Formula; Space group; System; Theory; E_onset (α = 10 μm⁻¹) [eV]; Reflectivity at 589 nm [%]; Refractive index at 589 nm; 589 nm extinction coefficient; Refractive index at 193 nm; 193 nm extinction coefficient
SrCaGe₄O₁₀; P1; -; DSH; 6.827; 8.256; 1.806; 0.000; 2.117; 0.053
ZrW₂O₈; C2/c; -; DFT-r2SCAN; 4.039; 16.26; 2.352; 0.000; 2.049; 1.214
Ag3TeSeS2F; Cm; -; DFT-PBEsol; 1.449; 33.49; 3.283; 1.183; 2.034; 1.514
InGa₂Al₅N₈; C222; neutral Al_{Ga} center, supercell of 32 atoms; DFT-PBEsol; 3.852; 17.43; 2.433; 0.000; 2.801; 1.372
Mg₂AgInS₄; Fmm2; -; mTASK; 4.115; 11.57; 2.031; 0.000; 2.264; 1.123
Rh₄BiP₃S₄; R3; -; PBE0; 2.666; 38.50; 4.270; 0.000; 2.154; 2.406
Cs2Rb4Au6Sb3As; Pm; -; DFT-r2SCAN; 1.994; 39.36; 4.196; 0.826; 1.294; 1.244
OsGe; P2₁3; -; WC; 0.904; 48.81; 4.568; 2.166; 2.648; 2.915
Sr₄PbO₆; R-3c; -; DFT-HSE06; 4.290; 10.88; 1.985; 0.000; 2.322; 0.249
Sc₂TaNbO₈; P2; -; DFT-PBEsol; 3.841; 18.45; 2.506; 0.000; 1.929; 1.673
HgZn₄STe₄; F222; -; DFT-r2SCAN; 1.993; 28.72; 3.198; 0.569; 1.857; 2.284
MgGaAlS₃Se; Cm; -; DFT-HSE06; 4.361; 15.41; 2.292; 0.000; 2.784; 1.264
YCuSnS₃; Ama2; -; SOGGA11; 2.242; 35.99; 3.981; 0.262; 1.630; 2.013
GaIn₂N₃; Cc; -; GW (G₀W₀@HSE06); 2.447; 19.40; 2.518; 0.346; 2.500; 1.047
GaAlInN₃; Cc; -; evGW@r2SCAN; 3.876; 15.55; 2.303; 0.000; 2.758; 0.718
IrP2; P21/c; -; LC-ωPBE; 6.809; 22.85; 2.832; 0.000; 3.701; 0.000